Formula; Space group; System; Theory; Remark; Surface energy σ [J/m^2]; expt.
tetragonal FeZr2; -; (101) surface, 10.4 Å film; BLYP; doubtful: it includes the strain energy of another functional's geometry; 1.5; -
titanium platinum nickel silicide Ti2PtNiSi2; Pmn21; (100) surface, 5.6 Å film; r2SCAN+rVV10; doubtful: it includes the strain energy of another functional's geometry; 2.8; -
CoFe; Cmmm; (010) surface, 4.0 Å film; SevenNet-l3i5 (machine-learned potential); -; 2.4; -
intermetallic PtPb4; P4/nbm; (101) surface, 8.9 Å film; r2SCAN+SOC; doubtful: it includes the strain energy of another functional's geometry; 0.4; -
TaMoC2; Imm2; (100) surface, 5.9 Å film; vdW-DF2; doubtful: it includes the strain energy of another functional's geometry; 2.6; -
trigonal Te; -; (0001) surface, 15.9 Å film; DFT (LDA); doubtful: it includes the strain energy of another functional's geometry; 0.5; -
α-quartz SiO2; -; (0001) surface, 7.3 Å film; DFT-PBE; doubtful: it includes the strain energy of another functional's geometry; 2.2; SiO2 (quartz, P3121): mean surface energy 0.78 J/m² (powder)
tantalum niobium carbide TaNbC2; R-3m; (10-10) surface, 4.6 Å film; PET-OMAD-S (machine-learned potential); -; 3.7; -